- Hf₂PtS₂Se₄ in P3m1: DFT (LDA) (remark: doubtful: it includes the strain energy of another functional's geometry) formation enthalpy -1.05 eV per atom
- Ga₄AlBN₂As₄ in Cm: hybrid DFT (HSE06) atomic volume 17.3 Å^3/atom
- HfV₃CN₂ in Imm2: mTASK calculated band gap 0.00 eV
- BaSrTe2O8 in R-3: r2SCAN+D3(BJ) calculated band gap 3.24 eV